r2SCAN gives the FeCo$_3$Ni$_3$ (105) surface [I4mm, #107] a surface formation energy of 2.45 J/m^2. r2SCAN+rVV10 gives the (001) surface of NaBaPS4 [P21/m] a surface formation energy of 0.27 J/m^2. r2SCAN gives the ZnRuO$_4$ (100) surface [Cmmm, #65] a surface formation energy of 0.68 J/m^2. r2SCAN predicts that the (210) surface of Ti2VO4 [Fdd2] has a surface formation energy of 1.54 J/m^2. r2SCAN gives the Ba$_4$FeNbO$_8$ (101) surface [P2$_1$/c, #14] a surface formation energy of 0.69 J/m^2. r2SCAN predicts that the Ni$_2$RhP (001) surface [I$\bar{4}$, #82] has a surface formation energy of 1.82 J/m^2. r2SCAN predicts that the (0001) surface of MgAu3Ga2 [P-3m1] has a surface formation energy of 0.37 J/m^2. r2SCAN predicts that the ZrTi$_2$Ni (010) surface [Cmcm, #63] (no spin) has a surface formation energy of 2.20 J/m^2. r2SCAN gives the Ba$_3$Ta$_4$O$_{12}$ (11$\bar{2}$1) surface [P$\bar{6}$m2, #187] a surface formation energy of 1.04 J/m^2. r2SCAN gives the (001) surface of V4Zn [I4/mmm] a surface formation energy of 1.83 J/m^2. r2SCAN+rVV10 gives the olivine-type Ca$_2$SnS$_4$ (100) surface a surface formation energy of 0.66 J/m^2. r2SCAN predicts that the (110) surface of Fe5Ge [P4/mmm] has a surface formation energy of 1.73 J/m^2.